Simulation summary

Calculations on glassy Ga–Sn–Si–O (13.1 at.% Ga, 11.7 at.% Sn, 10.7 at.% Si and 64.5 at.% O) with r2SCAN+rVV10 (remark: a learned potential made the glass) yield a mass per unit volume of 4.778 g/cm3, a Young's modulus of 99.2 GPa, an average cation coordination of 4.88, a mean bond distance of 1.900 Å and an energy of formation ΔEf of -2.17 eV atom⁻¹.

With r2SCAN with HSE06's shift, we obtain for amorphous As42Ag23Se35 (remark: a learned potential made the glass; this method failed a lab check: Tauc gap, between like materials) a calculated Tauc gap of 0.673 eV.

With r2SCAN with HSE06's shift, we obtain for glassy AsSe (atomic ratio As:Se = 33:67) (remark: a learned potential made the glass) a n at 1550 nm of 2.791.

With r2SCAN with HSE06's shift, we obtain for glassy Hf–La–Y–O–N (31 at.% Hf, 3.8 at.% La, 3 at.% Y, 42.3 at.% O and 19.9 at.% N) (remark: a learned potential made the glass) a calculated Tauc gap of 3.67 eV and a n at 633 nm of 2.307.

Calculations on glassy SiSe (atomic ratio Si:Se = 43:57) with r2SCAN (remark: a learned potential made the glass) yield a static dielectric constant of 6.52.

With r2SCAN, we obtain for non-crystalline CoSiB (atomic ratio Co:Si:B = 79:10:11) (remark: a learned potential made the glass) a mass per unit volume of 8.136 g/cm3, an average coordination number of 12.2, a mean bond distance of 2.447 Å and an energy of formation ΔEf of -0.0127 eV atom⁻¹.

Calculations on glassy Si–Al–B–O (21.7 at.% Si, 9.6 at.% Al, 4.3 at.% B and 64.3 at.% O) with r2SCAN (remark: a learned potential made the glass) yield a static dielectric constant of 4.44.

Calculations on amorphous Ge18As13Te56.6Se12.4 with a learned potential yield a density (d) of 5.098 g/cm3, an atomic number density of 29.29 atoms/nm³ and an average coordination number of 2.587.

Calculations on glassy GeSeS (atomic ratio Ge:Se:S = 14:72:14) with r2SCAN with HSE06's shift (remark: a learned potential made the glass) yield a n at 1550 nm of 2.435.

With r2SCAN+rVV10, we obtain for glassy Sn₂₇.₃Mg₆.₈Ga₁.₈O₆₄.₁ (remark: a learned potential made the glass) a mass per unit volume of 6.048 g/cm3, a Young's modulus of 118 GPa, an average cation coordination of 5.65, a mean bond distance of 2.061 Å and an energy of formation ΔEf of -1.91 eV atom⁻¹.

Calculations on amorphous Al70Mg25Si5 oxide with r2SCAN with HSE06's shift (remark: a learned potential made the glass) yield a calculated Tauc gap of 5.26 eV and a n at 633 nm of 1.656.

With r2SCAN with HSE06's shift, we obtain for amorphous Hf31Ti27Zr27Y15 oxide (remark: a learned potential made the glass) a calculated Tauc gap of 4.34 eV and a n at 633 nm of 2.205.